monoclinic Cu2Ni2AgAuIn4 (space group No. 8) by PBEsol => average nearest-neighbor distance around Ag (CN = 11) 2.822 Å, average nearest-neighbor distance around Au (CN = 11) 2.823 Å
monoclinic Ba2SnO4 (space group No. 11) by r²SCAN => calculated VBM–CBM gap 3.41 eV
tetragonal Mg2YPd3 (space group No. 123) by LDA => formation energy from the elements -0.75 eV/atom
Y2O2Se (space group P-3m1) by AM05 => calculated Eg (direct) 2.470 eV
MoPt2-type VNi2, -2.4% biaxial strain parallel to (001), zero out-of-plane strain by PBEsol => lowest optical-branch frequency at the BZ center (negative for an imaginary mode) 210.4 cm-1
hexagonal Mo2Ru3Ni (space group No. 187), sheared by +2.25% between the [11-20] and [1-100] axes by HISS (remark: doubtful) => shearing stress (τ) 2.688 GPa
tetragonal TaSiP (space group No. 129) by HSE06 => density of electronic states g(E) within roughly 0.2 eV on either side of the Fermi level 0.174 states/eV per atom
tetragonal IrNiSi (space group No. 131) by MACE-MPA-0 (machine-learned potential) => elastic modulus C44 63.40 GPa, ν (Hill average) 0.342, vL (polycrystal) 5.030 km/s, speed of sound (shear waves, polycrystal) 2.466 km/s, ΘD (elastic) 343.5 K
rhombohedral In2Te3 (space group No. 167) by AM05 (remark: doubtful: it includes the strain energy of another functional's geometry) => formation energy from the elements -0.20 eV/atom; vs experiment: In2Te3 (cubic, F-43m): formation enthalpy -191 kJ/mol, or -0.396 eV/atom
rhombohedral CsRbSrSe2O8 (space group No. 160) by PBEsol => conduction-band effective mass 0.50 mₑ
BaAg2SiS3Se (space group Cm) by HSE06 => calculated VBM–CBM gap 1.82 eV
KMgPCl6 (space group P312), +3.6% biaxial strain in the (10-10) plane, other dimensions held by r²SCAN => mean NN distance 2.471 Å, minimum first-shell distance around P 2.262 Å, distance from P to its farthest first-shell neighbor 2.670 Å
tetragonal BaLa2Hg3 (space group No. 123) by r²SCAN => atomic volume 31.6 Å³/atom
tetragonal NbCrN (space group No. 129), uniaxial strain ε = -2% along [001] by MACE-MPA-0 (machine-learned potential) => lowest optical-branch frequency at the BZ center (negative for an imaginary mode) 115.7 cm-1
monoclinic ordered WS1.75Se0.25 (space group No. 8) by PET-MAD-S 1.6+D3(BJ) (machine-learned potential) => atomic volume 18.4 Å³/atom
rhombohedral CSi3 (space group No. 160) by MS-PBEl => atomic volume 14.8 Å³/atom